| Crystal | Functional | Remark | Result |
|---|---|---|---|
| MnF2(110) on Ba2ZnAs2(010) | r2SCAN+rVV10 | - | ideal work of separation (W_sep) 0.834 J/m^2; shortest distance across the interface 2.73 Å; interfacial dipole energy 1.34 eV |
| Fm-3m SnTe(100) on P212121 ZnO2H2(101) | r2SCAN+rVV10 | - | ideal work of separation (W_sep) 0.350 J/m^2; shortest distance across the interface 2.30 Å; interfacial dipole energy 0.962 eV |
| YSi(001)/BeSe(110) contact | r2SCAN+rVV10 with HSE06 band edges | this method failed a lab check: a barrier's change between two metals on one substrate | barrier height Φ_Bn 1.54 eV; barrier height Φ_Bp 1.80 eV |
| BaSiF6(11-20)/KBr(100) heterointerface | r2SCAN+rVV10 with HSE06 band edges | - | valence-band edge of BaSiF6 above that of KBr -3.72 eV; conduction-band edge of BaSiF6 above that of KBr 1.08 eV |
| HoN(100)/MoSe2(0001) heterointerface | r2SCAN+rVV10 with HSE06 band edges | 4f levels left out | valence-band edge of HoN above that of MoSe2 0.842 eV; conduction-band edge of HoN above that of MoSe2 0.270 eV |
| P-4m2 Ga2AsP(112) [zincblende (110)] on F-43m CdSe(110) | r2SCAN+rVV10 | - | ideal work of separation (W_sep) 0.522 J/m^2; shortest distance across the interface 2.39 Å; interfacial dipole energy 0.00839 eV |
| β-(InxGa1−x)2O3 (x = 0.125)/β-AlxIn1−xGaO3 (x = 0.5) heterojunction (substrate: β-In0.25Ga1.75O3(010)) | a dielectric-dependent hybrid + SOC | - | conduction-band edge of β-Al0.5In0.5GaO3 above that of β-In0.25Ga1.75O3 0.157 eV; calculated band gap of β-In0.25Ga1.75O3 4.75 eV; calculated band gap of β-Al0.5In0.5GaO3 4.69 eV |
| Ti5Se4(100) on BaS(100) | r2SCAN+rVV10 | - | shortest distance across the interface 2.49 Å; interfacial dipole energy 1.14 eV |
| BaNiO3(10-10) on Ba2ZrO4(110), coincidence cell 2 | r2SCAN+rVV10 | - | ideal work of separation (W_sep) 0.740 J/m^2; shortest distance across the interface 2.60 Å; interfacial dipole energy -1.24 eV |
| AlSb(110)/Sr interface | r²SCAN | - | interfacial energy per unit area (γ_int) -1.79 J/m^2 |
| SrSnO3/LaScO3 on CaZr0.5Sn0.5O3(001) | a dielectric-dependent hybrid + SOC | this method failed a lab check: barrier for electrons | conduction-band edge of LaScO3 above that of SrSnO3 2.37 eV |
| NbGa3(112) on Ti5Si3(10-10) | r2SCAN+rVV10 | - | ideal work of separation (W_sep) 3.64 J/m^2; shortest distance across the interface 2.49 Å; work function difference (NbGa3 minus Ti5Si3) 0.734 eV |